First-principles data

transition-state theory on r²SCAN+rVV10 gives the reaction Al(CH3)3(g) + H* → Al(CH3)2* + CH4(g) (exchange with a surface group; the two bonds swap partners) at a surface Si atom at a step's edge on H-terminated 4H-SiC(000-1) with bilayer steps (surface supercell of 2.62 nm²) (remark: not checked against measurements) a log10 of the rate of crossing the barrier in s⁻¹ (from the gas at 1 Torr, per free site, 1100 °C) of -3.9, a log10 of the rate of crossing the barrier in s⁻¹ (from the gas at 1 Torr, per free site, 1350 °C) of -3.2, a log10 of the rate of crossing the barrier in s⁻¹ (from the gas at 1 Torr, per free site, 1600 °C) of -2.6, a log10 of the rate constant of crossing the barrier in s⁻¹ (from the adsorbed state, 1100 °C) of 5.6, a log10 of the rate constant of crossing the barrier in s⁻¹ (from the adsorbed state, 1350 °C) of 6.6 and a log10 of the rate constant of crossing the barrier in s⁻¹ (from the adsorbed state, 1600 °C) of 7.4.
transition-state theory on ωB97M-V//r²SCAN+rVV10 gives the etch step *AlF + HF(g) → *AlF-F + H (on 1 O) (HF splitting its H-F bond; once the site has reacted with 1 HF) on adsorbate-free α-Al2O3(0001) (cell area 1.37 nm²) (remark: not checked against measurements; a barrierless path may exist) a log10 of the rate of crossing the barrier in s⁻¹ (from the gas at 1 Torr, per free site, 250 °C) of 2.1, a log10 of the rate of crossing the barrier in s⁻¹ (from the gas at 1 Torr, per free site, 600 °C) of 2.0, a log10 of the rate constant of crossing the barrier in s⁻¹ (from the adsorbed state, 25 °C) of 2.1, a log10 of the rate constant of crossing the barrier in s⁻¹ (from the adsorbed state, 250 °C) of 6.2 and a log10 of the rate constant of crossing the barrier in s⁻¹ (from the adsorbed state, 600 °C) of 8.3.
transition-state theory on r²SCAN+rVV10 gives the reaction PH3(g) + CH3* → PH2* + CH4(g) (exchange with a surface group; the molecule's H atom bonds to the surface group's C atom, and the rest of the molecule stays on the surface) at a surface Al atom on otherwise clean (110)-oriented AlAs surface (H on an adjacent As, 1.36 nm² surface cell) (remark: not checked against measurements) a log10 of the rate of crossing the barrier in s⁻¹ (from the gas at 1 Torr, per free site, 400 °C) of 1.7, a log10 of the rate of crossing the barrier in s⁻¹ (from the gas at 1 Torr, per free site, 550 °C) of 1.8, a log10 of the rate of crossing the barrier in s⁻¹ (from the gas at 1 Torr, per free site, 700 °C) of 1.8, a log10 of the rate constant of crossing the barrier in s⁻¹ (from the adsorbed state, 400 °C) of 4.3, a log10 of the rate constant of crossing the barrier in s⁻¹ (from the adsorbed state, 550 °C) of 5.7 and a log10 of the rate constant of crossing the barrier in s⁻¹ (from the adsorbed state, 700 °C) of 6.6.
transition-state theory on ωB97M-V//r²SCAN+rVV10 predicts that the etch step (*Ge)2(*GeCl)GeCl + HCl(g) → (*Ge)(*GeCl)GeCl2 + *GeH (HCl breaking the Ge-Ge back bond) on Ge(100)-(2×1) passivated with one Cl per dimer atom (two per dimer) (cell area 1.28 nm²) (remark: r2SCAN+rVV10 missed its lab check on barriers) has a log10 of the rate of crossing the barrier in s⁻¹ (from the gas at 1 Torr, per free site, 25 °C) of -24.3, a log10 of the rate of crossing the barrier in s⁻¹ (from the gas at 1 Torr, per free site, 250 °C) of -12.7, a log10 of the rate of crossing the barrier in s⁻¹ (from the gas at 1 Torr, per free site, 600 °C) of -6.4 and a log10 of the rate constant of crossing the barrier in s⁻¹ (from the adsorbed state, 25 °C) of -18.1.